First-principles data

At the SevenNet-l3i5 (machine-learned potential) level, ZrTi3Si4 [P21/m] shows a volume of 16 Å³ per atom.
At the LDA level, cubic BaSrZrSnO6 [F-43m] (-2% isotropic strain within the (001) plane) shows a volume of 13 Å³ per atom.